{"compound": "the gas-phase reaction NbF4(NEtMe) → NbF4 + NEtMe", "method": "a collision-limit estimate on ωB97M(2)//PBE0-D3(BJ)", "remark": "not checked against measurements", "log10 of an upper bound on the high-pressure rate constant in s⁻¹ at 200 °C": -14.4, "log10 of an upper bound on the high-pressure rate constant in s⁻¹ at 300 °C": -8.4, "log10 of an upper bound on the high-pressure rate constant in s⁻¹ at 400 °C": -4.3}
{"compound": "polar Pca2₁ Hf₀.₅Zr₀.₅O₂ containing Mg on 3.12% of cation sites together with compensating O-site vacancies on 1.56% of O sites", "system": "(111) thin film under +2% biaxial strain, one quasirandom Zr₁₆Hf₁₅MgO₆₃ supercell", "method": "LDA", "remark": "not checked against measurements", "a-axis lattice parameter [Å]": 5.230, "cell length b [Å]": 5.042, "unit-cell dimension along the c axis [Å]": 5.052}
{"compound": "ZnInGaO4", "space_group": "R3m", "system": "Na on In's site, ordered model, charge -2, no free-carrier scattering, 1e20 defects/cm³, averaged over directions", "method": "PBEsol (partly with r2SCAN force constants) + T-matrix and Boltzmann transport", "remark": "the same calculation in r2SCAN missed its lab check on dopants that give free carriers; the defect's scattering is probably a little low; the change in the bonds probably reaches beyond the atoms calculated; the real, disordered material conducts heat much less well", "κ_lat(200 K) [W/(m·K)]": 31.8, "κ_lat(400 K) [W/(m·K)]": 14.4, "κ_lat(600 K) [W/(m·K)]": 9.28}
{"compound": "an O vacancy near the interface of amorphous Al2O3 on amorphous InGaZnO4", "system": "6.4 Å into the amorphous InGaZnO4 from interface 1, total charge +1, reaction: H in the O vacancy → the vacancy + H on a nearby anion", "method": "r²SCAN", "remark": "one path at one site in one model; may include a change elsewhere in the stack; only H's modes are counted; not checked against measurements", "ZPE(TS) − ZPE(initial state), H isotope [eV]": -0.076, "zero-point correction to the forward migration or reaction barrier for ²H [eV]": -0.054, "ΔZPE‡_rev (H) [eV]": -0.193, "zero-point correction to the reverse barrier with deuterium [eV]": -0.137, "ZPE correction to ΔE_rxn with ordinary hydrogen (protium) [eV]": 0.117, "ΔZPE of reaction for D [eV]": 0.083}
{"compound": "a-SiC:H (42 at.% H, Si₄₀C₄₄H₆₀)", "system": "reaction Si-H + H2O → Si-OH + H2 of one molecule with one Si-H bond, search over bonds of this kind, lowest result", "method": "rev-vdW-DF2 on r2SCAN+rVV10 geometries", "remark": "the same calculation in r2SCAN+rVV10 missed its lab check on reaction energies; the glass is a bond-switching model", "reaction energy (relative to the gas-phase molecule and pristine glass, by-product in the gas phase, negative if exothermic) [eV]": -0.97}
{"compound": "dissociation of adsorbed N₂H₄ into adsorbed NH₂NH and H on the Ir(111) surface precovered with 1.9 MeCp ligands per nm²", "system": "simulation cell of 1.61 nm² in the surface plane", "method": "optB88-vdW//rev-vdW-DF2", "remark": "the same calculation in rev-vdW-DF2 missed its lab check on clean surfaces' barriers", "forward barrier Ea,fwd, referenced to the adsorbed reactant [eV]": 0.79, "reverse barrier referenced to the products adsorbed separately [eV]": 0.94}
{"compound": "Er-doped tetragonal (P42/nmc) ZrO₂ with Er on 6.25% of cation sites and compensating vacancies on 1.56% of O sites", "system": "zero external stress, random alloy modelled by one Zr₃₀Er₂O₆₃ SQS", "method": "r2SCAN+rVV10", "average effective coordination number of Er": 7.7, "average length of bonds to Er [Å]": 2.308, "average effective coordination number of Zr": 6.8, "average length of bonds to Zr [Å]": 2.159, "average effective coordination number of O": 3.4, "average length of bonds to O [Å]": 2.166}
{"compound": "reaction Ta((CH3)3CN)(N(CH3)2)3(NH3)* → Ta((CH3)3CN)(N(CH3)2)3(NH2)* + H* on N-terminated ε-TaN(10-11)", "method": "rev-vdW-DF2", "remark": "this method missed its lab check; further bonds break past the saddle", "forward barrier Ea,fwd, referenced to the adsorbed reactant [eV]": 0.40}
{"compound": "monoclinic HfO2", "space_group": "P21/c", "system": "interstitial Au, net spin 1 μB at charge +2 and 0 μB at charge +1", "method": "DD-r2SCAN + one-dimensional multiphonon theory with HSE06 coupling", "remark": "one charge is never the lowest (negative U); one vibration describes it poorly; the host also self-traps holes; such values missed their lab check badly, and real capture can be far faster", "σp (direct multiphonon, 300 K, q = +1) [cm²]": 2.4e-20}
{"compound": "diamond-cubic Ge", "system": "Hfᵢ migration, path: the lowest for long-range travel, charge +2", "method": "PBEsol", "Em [eV]": 1.52}
{"compound": "Mo₂C", "space_group": "#60", "system": "Mo vacancy migration, self-diffusion, axes a < c < b, rich limits set by the pure elements or spontaneous vacancies, ignoring other compounds", "method": "optB86b-vdW on r2SCAN geometries", "remark": "the same calculation in r2SCAN missed its lab check; diffusion in real samples may be far faster", "diffusion activation energy at the equilibrium vacancy concentration under Mo-rich conditions [eV]": 5.26, "diffusion activation energy at the equilibrium vacancy concentration under C-rich conditions [eV]": 4.98}
{"compound": "α-quartz SiO2", "space_group": "P3221", "system": "interstitial N, net spin 0 μB at charge -1 and 1 μB at charge -2, in a metastable form at charge -1", "method": "r²SCAN", "remark": "a lower electronic state was found; one charge is never the lowest (negative U); such values missed their lab check", "Franck–Condon shift dFC in charge state -1, from the geometry of charge state -2 [eV]": 2.63}
{"compound": "gaseous SnHBr3", "system": "name: tribromohydridotin", "method": "PBE0-D3(BJ)//ωB97X-D3(BJ)", "remark": "not checked against measurements", "vertical IE [eV]": 10.36, "adiabatic ionisation energy [eV]": 9.95, "EA_v [eV]": 0.88, "adiabatic EA [eV]": 2.12, "anion vertical electron detachment energy (VEDE) [eV]": 3.15}
{"compound": "vapor-phase elimination of atomic F from WSF to give WS", "method": "CCSD(T)//ωB97X-D3(BJ)", "remark": "not checked against measurements; a ground state's spin is unsure", "energy required to break the bond at T = 0 K [eV]": 5.89}
{"compound": "LaOs2B2", "space_group": "Fddd", "system": "r2SCAN structure, axes a < b < c", "method": "PBEsol", "product of bulk resistivity and electron mean free path for current along a, with constant mean free path [×10⁻¹⁶ Ω m²]": 41.6, "b-axis ρ₀λ figure of merit in the constant-mean-free-path approximation [×10⁻¹⁶ Ω m²]": 20.5, "ρ₀λ product along c (constant mean free path approximation) [×10⁻¹⁶ Ω m²]": 20.0, "resistivity scaling figure of merit ρλ (constant-λ approximation, from orientation-averaged σ) [×10⁻¹⁶ Ω m²]": 24.4}
{"compound": "WSi₂", "space_group": "#139", "system": "substitutional Mg impurity at the Si site (Mg_Si)", "method": "r²SCAN", "net Bader charge of magnesium [e]": 1.58, "local magnetic moment on Mg [μ_B]": 0.0, "defect relaxation volume [Å^3]": 4.8, "nearest Mg–Si separation [Å]": 2.58, "nearest Mg–W separation [Å]": 2.66}
{"compound": "the first intermediate in the aqueous cleavage of the Si-Si bond of SiH(OH)-SiH2 in the ring SiH(OH)(SiH2)4 (a cluster model of amorphous silicon) by HF", "system": "3 further explicit waters, etchant at 1 mol/L, associative path; at this point: adduct", "method": "ωB97M-V/SMD//B3LYP-D4", "Si-Si Wiberg bond order (bond to the leaving group)": 0.93, "q_IAO(central Si) [e]": 0.85, "leaving Si atom charge (IAO) [e]": 0.17, "Wiberg bond index of the newly formed Si–F bond": 0.36}
{"compound": "isolated neutral Li–Cs atom pair", "system": "lowest-lying state found, taken as positive with the positive pole at Cs", "method": "scalar-relativistic r2SCAN", "dipole moment with the atoms 0.35 Å apart [D]": 1.87, "dipole moment with the atoms 0.4 Å apart [D]": 1.84, "dipole moment with the atoms 0.45 Å apart [D]": 4.33, "dipole moment with the atoms 0.5 Å apart [D]": 3.89, "dipole moment with the atoms 0.6 Å apart [D]": 0.72, "dipole moment with the atoms 0.7 Å apart [D]": -0.01}
{"compound": "gaseous RuCl3(NH2)", "system": "name: amidotrichlororuthenium", "method": "ωB97M-V//ωB97X-D3(BJ)", "remark": "not checked against measurements; a ground state's spin is unsure", "adiabatic EA [eV]": 3.43, "anion vertical electron detachment energy (VEDE) [eV]": 4.19}
{"compound": "CsCl-type IrAl(110) with a flat, clean surface", "system": "primitive surface cell", "method": "r²SCAN", "remark": "not checked against measurements", "interband share of electron reflection": 0.01}
{"compound": "gaseous Ni(PF3)3", "system": "name: tris(trifluorophosphine)nickel", "method": "ωB97M-V//ωB97X-D3(BJ)", "P 3p character of the excess-electron orbital in the relaxed anion [%]": 63, "F 2p character of the excess-electron orbital in the relaxed anion [%]": 11, "added-electron orbital character not attributable to occupied free-atom shells (geometry-optimized anion) [%]": 22, "r_rms of the extra electron's orbital in the relaxed anion [Å]": 2.2}
{"compound": "CH₃C(CH₃)CH₃(ads) on Ru(101̄1)", "method": "rev-vdW-DF2", "remark": "this method missed its lab check", "formation energy relative to CH₄(g) and H₂(g) [eV]": 1.91}
{"compound": "Pd₂Al₃", "space_group": "#164", "system": "substitutional Al on the Pd sublattice paired with a single Pd vacancy", "method": "RPBE + transition-state theory with r2SCAN vibrations", "remark": "the same calculation in r2SCAN missed its lab check on diffusion in compounds; a lower path may exist", "lg D of the defect itself, ⊥ c, 300 °C, D in cm² s⁻¹": -16.7}
{"compound": "In-Zn-O in the amorphous phase (In:Zn at. ratio 1:2)", "system": "In atom (with a share of the trapped electrons; neighbours O at 2.09, 2.10, 2.17, 2.21 and 2.63 Å; nearest metal In at 2.96 Å; 2.31 Å from the defect) at an O vacancy holding one H (charge -1; as H on metal; the missing O was bonded to 4 In; nearest metals In at 1.9 Å, In at 2.2 Å, In at 2.3 Å, In at 2.7 Å and Zn at 2.9 Å)", "method": "HSE06 ΔSCF on r2SCAN geometries", "remark": "not checked against measurements; a learned potential made the glass; it may ionize in a larger cell; metals trap two of the electrons, and in HSE06 such forms are almost never as stable as charge +1; without the cell's charged background, about 0.2 eV higher per unit of positive charge", "In 3d core-level binding energy shift relative to the In average in the defect-free film [eV]": -0.50}
{"compound": "an O vacancy near the interface of amorphous Al2O3 on amorphous InGa3Zn2O8", "system": "4.9 Å into the amorphous InGa3Zn2O8 from interface 1, at a site bonded to 1 Ga + 1 In + 1 Zn, Fermi level at the VBM of amorphous InGa3Zn2O8, against O2 molecules", "method": "HSE06", "remark": "one site in one model; not checked against measurements", "formation energy, charge state +1 [eV]": 0.66, "formation energy, charge state 0 [eV]": 3.37}
{"compound": "TaH₃ on the Si-terminated (101̄2) surface of TaSi₂", "method": "r2SCAN+rVV10//rev-vdW-DF2", "remark": "the same calculation in rev-vdW-DF2 missed its lab check; the surface itself rearranges", "reaction energy for formation from Ta(s) and H₂(g) [eV]": -0.72}
{"compound": "wurtzite GaN alloyed with Sc at 16.7% of cation sites, with Sc filling contiguous (0001) planes in turn", "system": "Ga₄₀Sc₈N₄₈ periodic cell, no epitaxial constraint, relaxed lattice", "method": "r2SCAN+rVV10", "density [g cm⁻³]": 5.604, "ω_eff,⊥ of the polar phonons (⊥ c) [cm-1]": 545, "effective polar phonon frequency (∥ c) [cm-1]": 519}
{"compound": "diamond cubic Si", "space_group": "Fd-3m", "system": "Ga on Si's site next to interstitial C, net spin 0 μB at charge +1 and 1 μB at charge 0, in a metastable form at charge +1", "method": "DD-r2SCAN", "remark": "one charge would lose its carrier to a band", "generalized coordinate change ΔQ, charge states +1/0 [amu^½ Å]": 0.77, "peak atomic displacement for the +1/0 charge-state pair [Å]": 0.06}
{"compound": "breaking of the Ge-Si bond in a cluster model of SiGe, GeH(GeH₃)₂-SiH₃, on reaction with F⁻ in the aqueous phase", "system": "1 M etchant, +3 explicit H2O, direct reaction, no adduct formed", "method": "LC-ωPBE-D3(BJ)/SMD//B3LYP-D4", "remark": "this method missed its lab check; the change with temperature is unreliable; ωB97M-V's barriers for Ge and SiGe are far above those from measured etch rates", "log10(k_Eyring/s⁻¹) per bond at 80 °C with 1 mol/L etchant": -17.1}
{"compound": "dissociation of adsorbed MoO(CH₃)Cl into adsorbed Mo(CH₃)Cl and O on Mo(110)", "method": "harmonic transition-state theory on rev-vdW-DF2", "remark": "this method missed its lab check on barriers", "log10 of the forward rate coefficient in s⁻¹ at 200 °C": 10.2, "log10 of the forward rate coefficient in s⁻¹ at 300 °C": 10.8, "log10 of the forward rate coefficient in s⁻¹ at 400 °C": 11.2, "log10 of the reverse reaction rate per site in s⁻¹ at unit coverages and 300 °C": 4.2}
{"compound": "amorphous In2O3", "system": "O atom (bonded to 3 In at 2.03 to 2.18 Å), defect-free, quenched sample 2", "method": "HSE06 on r2SCAN geometries", "remark": "such values missed their lab check; a learned potential made the glass", "oxygen-17 quadrupolar coupling C_Q [MHz]": 6.31}
{"compound": "gas-phase dissociation PMe2(OtBu) → PMe2 + OtBu", "method": "r2SCAN-D4//ωB97X-D3(BJ)", "remark": "not checked against measurements", "energy required to break the bond at T = 0 K [eV]": 3.37}